Calculated properties

| Formula | Space group | Functional | Remark | Result | experiment |
|---|---|---|---|---|---|
| rhombohedral InGaSeTe | R3m, no. 160 | PET-OMat-S+D3(BJ) (machine-learned potential) | - | shear modulus (Hill average) 17.06 GPa; Young's modulus (Hill average) 42.98 GPa; elastic constant C11 68.42 GPa; elastic constant C12 21.42 GPa; elastic constant C13 13.15 GPa; elastic constant C33 44.01 GPa | - |
| LaLuV2O8 | I-4m2 | PET-MAD-S 1.6 (machine-learned potential) | - | shear modulus (Hill average) 39.16 GPa; Young's modulus (Hill average) 105.7 GPa; elastic constant C11 210.4 GPa; elastic constant C12 42.39 GPa; elastic constant C13 72.19 GPa; elastic constant C33 273.8 GPa | - |
| hexagonal Y₂AlCoO₆ | P6̄m2, no. 187 | MACE-MPA-0 (machine-learned potential) | not the ground state | shear modulus (Hill average) 61.62 GPa; Young's modulus (Hill average) 163.6 GPa; elastic constant C11 209.1 GPa; elastic constant C12 115.0 GPa; elastic constant C13 138.1 GPa; elastic constant C33 228.8 GPa | - |
| tetragonal In₄P₂AsSb | P4̄m2, no. 115 | DFT-PBEsol | - | shear modulus (Hill average) 26.00 GPa; Young's modulus (Hill average) 67.58 GPa; elastic constant C11 95.41 GPa; elastic constant C12 29.34 GPa; elastic constant C13 44.38 GPa; elastic constant C33 79.55 GPa | - |
| tetragonal BeZn₄Te₅ | I4̄m2, no. 119 | PET-OMAD-S (machine-learned potential) | - | shear modulus (Hill average) 25.08 GPa; Young's modulus (Hill average) 64.53 GPa; elastic constant C11 88.56 GPa; elastic constant C12 21.21 GPa; elastic constant C13 40.09 GPa; elastic constant C33 72.87 GPa | - |
| BiIn3SeTe5 | Cm | MACE-MPA-0+D3(BJ) (machine-learned potential) | - | shear modulus (Hill average) 12.55 GPa; Young's modulus (Hill average) 33.79 GPa | - |
| γ-TiAl | P4/mmm, no. 123 | EAM (force field) | - | shear modulus (Hill average) 22.54 GPa; Young's modulus (Hill average) 61.07 GPa; elastic constant C11 137.4 GPa; elastic constant C12 42.53 GPa; elastic constant C13 55.89 GPa; elastic constant C33 72.85 GPa | TiAl (γ, P4/mmm): shear modulus 75.7 GPa (298 K), Young's modulus 175 GPa |
| trigonal Al₂NP | P3m1, no. 156 | DFT-PBEsol | doubtful | shear modulus (Hill average) 54.49 GPa; Young's modulus (Hill average) 141.5 GPa; elastic constant C12 83.82 GPa | - |
| cubic Mg₄TiSiO₈ | F4̄3m, no. 216 | MACE-MPA-0+D3(BJ) (machine-learned potential) | - | shear modulus (Hill average) 94.44 GPa; Young's modulus (Hill average) 238.7 GPa; elastic constant C11 282.4 GPa; elastic constant C12 111.3 GPa; elastic constant C44 100.9 GPa; Poisson's ratio (Hill average) 0.264 | - |
| rhombohedral Pt₄Pb₇Sb | R3, no. 146 | PET-MAD-S 1.6 (machine-learned potential) | - | shear modulus (Hill average) 12.72 GPa; Young's modulus (Hill average) 36.13 GPa; elastic constant C11 90.95 GPa; elastic constant C12 68.82 GPa; elastic constant C13 64.41 GPa; elastic constant C33 107.7 GPa | - |
| monoclinic GeTi₅C₅Sn | Cm, no. 8 | MACE-MPA-0 (machine-learned potential) | - | shear modulus (Hill average) 85.42 GPa; Young's modulus (Hill average) 220.9 GPa; Poisson's ratio (Hill average) 0.293; longitudinal speed of sound in a polycrystal 7.126 km/s; transverse speed of sound in a polycrystal 3.857 km/s; elastic Debye temperature 562.5 K | - |
| rhombohedral Li₄Cd₂PbSn | R3̄m, no. 166 | SevenNet-l3i5 (machine-learned potential) | - | shear modulus (Hill average) 7.25 GPa; Young's modulus (Hill average) 20.19 GPa; elastic constant C11 47.84 GPa; elastic constant C12 25.33 GPa; elastic constant C13 20.97 GPa; elastic constant C33 51.39 GPa | - |
| monoclinic MgCoTe₄ | P2₁/c, no. 14 | SevenNet-0 (machine-learned potential) | - | shear modulus (Hill average) 18.10 GPa; Young's modulus (Hill average) 48.96 GPa; Poisson's ratio (Hill average) 0.352; longitudinal speed of sound in a polycrystal 3.463 km/s; transverse speed of sound in a polycrystal 1.654 km/s; elastic Debye temperature 189.8 K | - |
| tetragonal Ni₂PBr | P4̄m2, no. 115 | PET-OMat-S (machine-learned potential) | - | shear modulus (Hill average) 13.59 GPa; Young's modulus (Hill average) 38.28 GPa; elastic constant C11 100.4 GPa; elastic constant C12 24.56 GPa; elastic constant C13 67.46 GPa; elastic constant C33 169.3 GPa | - |
| rhombohedral PbCd₃Se₄ | R3m, no. 160 | SevenNet-0 (machine-learned potential) | - | shear modulus (Hill average) 8.80 GPa; Young's modulus (Hill average) 24.52 GPa; elastic constant C11 52.22 GPa; elastic constant C12 31.61 GPa; elastic constant C13 28.99 GPa; elastic constant C33 62.93 GPa | - |
| orthorhombic FeCoPdNi | Pmmm, no. 47 | PET-OMat-S (machine-learned potential) | - | shear modulus (Hill average) 83.12 GPa; Young's modulus (Hill average) 216.0 GPa; Poisson's ratio (Hill average) 0.299; longitudinal speed of sound in a polycrystal 5.544 km/s; transverse speed of sound in a polycrystal 2.966 km/s; elastic Debye temperature 427.3 K | - |